We ran HSE on TiAg [Pmma] (+2.4% biaxial strain in (010), no Poisson relaxation) and found that its magnetic moment per atom is 0.8 Bohr magnetons per atom. When Sr2CrNbO6 [C2/m] (at 6 gigapascals) is calculated with GGA-PBEsol (remark: not the ground state), the magnetic moment per atom is 0.3 Bohr magnetons per atom. We ran HSE on Ru4S3OCl4 [P3m1] (remark: doubtful) and found that its magnetic moment per atom is 0.2 Bohr magnetons per atom. We ran GGA-PBEsol on Zr3TiFe2Al6 [R3m] and found that its magnetic moment per atom is 0.2 Bohr magnetons per atom. We ran optB88-vdW on CrFe2ScN [P4/mmm] and found that its magnetic moment per atom is 0.3 Bohr magnetons per atom. We ran r2SCAN+rVV10 on corundum-type V2O3 [R-3c] (+2.4% uniaxial strain along [0001]) and found that its magnetic moment per atom is 0.8 Bohr magnetons per atom. We ran r2SCAN+rVV10 on ScSbNi2O6 [R3] (-1.5% isotropic strain within the (11-20) plane) (remark: not the ground state) and found that its magnetic moment per atom is 0.4 Bohr magnetons per atom. We ran LDA on MnIr [Pmma] and found that its magnetic moment per atom is 0.0 Bohr magnetons per atom. When Ce2O2Se [P-3m1] (on the lattice of Ce2O2S) is calculated with SOGGA, the magnetic moment per atom is 0.4 Bohr magnetons per atom. When rhombohedral BFO [R3c] (+2% isotropic strain within the (10-10) plane) is calculated with MS-B86bl, the magnetic moment per atom is 0.0 Bohr magnetons per atom. When BiFeO3 (perovskite) is measured, the saturation moment per atom is 0.01 μB (in a saturating field, 5 K, weak ferromagnetism of canted antiferromagnet, epitaxial film, SQUID magnetometry). When FePtCu2 [P4mm] is calculated with LDA, the magnetic moment per atom is 0.7 Bohr magnetons per atom. We ran HSE on Zr3MnO [Pm-3m] and found that its magnetic moment per atom is 0.6 Bohr magnetons per atom. When Gd2CN2O2 [P-3m1] is calculated with HSE, the magnetic moment per atom is 2.0 Bohr magnetons per atom. When PdRuF6 [R-3] (+1% biaxial strain in the (0001) plane) is calculated with AM05 (remark: doubtful: a missing or small moment may come from starting with too little spin, or none), the magnetic moment per atom is 0.2 Bohr magnetons per atom. We ran LDA on Zn3Pt6CoNi2 [C2/m] (remark: doubtful) and found that its magnetic moment per atom is 0.3 Bohr magnetons per atom. We ran r2SCAN0 on cesium hexafluoroosmate(V) (CsOsF6) [R-3] (uniaxial strain ∥ [1-100]: -3%) and found that its magnetic moment per atom is 0.4 Bohr magnetons per atom. When Rh10NiPt [I4/mmm] is calculated with vdW-DF2, the magnetic moment per atom is 0.1 Bohr magnetons per atom. We ran r²SCAN on tricobalt nitride (Co3N) [P6322] (-2.25% isotropic strain within the (11-20) plane) and found that its magnetic moment per atom is 0.9 Bohr magnetons per atom. We ran GGA-PBEsol on Co8AgPd [C2/m] and found that its magnetic moment per atom is 1.4 Bohr magnetons per atom. We ran HSE on Au3CoNi2O6 [C2/m] (remark: not the ground state) and found that its magnetic moment per atom is 0.3 Bohr magnetons per atom. When Zr2VS2Se4 [P3m1] is calculated with LDA, the magnetic moment per atom is 0.1 Bohr magnetons per atom. When SrMnGe [P4/nmm] (uniaxial strain ∥ [001]: +2%) is calculated with OFR2, the magnetic moment per atom is 0.8 Bohr magnetons per atom. When bismuth chromite (BiCrO3) [R-3c] is calculated with PBE0 (remark: not the ground state), the magnetic moment per atom is 0.6 Bohr magnetons per atom. When BiCrO3 (C2/c) is measured, the saturation moment per atom is 0.01 μB (in a saturating field, approximate weak net moment of antiferromagnet, below 120 K). We ran GGA-PBEsol on Sc3Mn2Zn [P4/mmm] and found that its magnetic moment per atom is 0.6 Bohr magnetons per atom.